DFT results

Task: estimate the r²SCAN result for Ta3Te2 (I4/mmm).
Answer: V/N 23.1 Å^3/atom

Task: estimate the r²SCAN result for monoclinic Al2Ge2O7 (C2/c).
Answer: B_0 121 GPa

Task: estimate the r²SCAN result for orthorhombic MnNiGe.
Answer: shear modulus 52 GPa and Young's modulus E 136 GPa

Q: What does r²SCAN+rVV10 give for a (11-20)-oriented surface of rhombohedral BS (R3m)?
A: The specific surface energy is 1.41 J/m².

Q: What does HSE06, on the structure from r²SCAN+U give for rhombohedral bismuth nickel indium oxide (BiNi2InO6) (R3)?
A: The optical dielectric constant ε_∞ calculated with HSE06 is 5.22.

Q: What does r²SCAN+U give for monoclinic magnesium vanadium oxide (Mg2VO3) (C2/m)?
A: The shear modulus is 124 GPa and the Young's modulus E is 300 GPa.

Q: What does a photodiode's simulation (drift-diffusion, with HSE06's gap and AMSET on r²SCAN's bands) give for cubic calcium aluminum oxide (CaAl2O4) (Fd-3m) (remark: for evenly absorbed light, since the calculation absorbs none)?
A: The bandwidth (BW) as a photodiode is 0.86 GHz and the J_sat is 196.2 A/cm².

Task: estimate the r²SCAN result for tetragonal Zr4Ru intermetallic (I4/m).
Answer: phonon-limited electrical resistivity at 300 K in the lowest-resistivity direction 40.11 μΩ-cm